First-principles data

protactinium rhodium antimonide Pa3Rh3Sb4 (I-43d), Va_Pa / r2SCAN with HSE06 band edges / number of singly occupied orbitals in the -1 charge state 0.00 / number of singly occupied orbitals in the -2 charge state 1 / number of singly occupied orbitals in the -3 charge state 2
sodium copper hydride Na2CuH3 (Cmce), H_i / DD-RSH-CAM / ε(+/0) − E_v 2.06 eV / E_c − ε(+/0) 2.74 eV / ε(0/-) − E_v 2.58 eV / E_c − ε(0/-) 2.22 eV
D022 NbAl3 (I4/mmm), neutral Nb vacancy, Nb-rich / DFT-r2SCAN / energy of formation 2.84 eV
MnAl2Se3S (001) surface (P1), terminated by a half layer of Al over 2 Se and, on the other side, terminated by a half layer of Al over SeS / DFT-r2SCAN / average surface energy 0.77 J m⁻² / offset of occupied surface levels above the VB edge 1.63 eV / depth of empty surface states below the conduction band minimum 0.25 eV / half the trace of the mean surface stress tensor (tensile positive) -0.2 N/m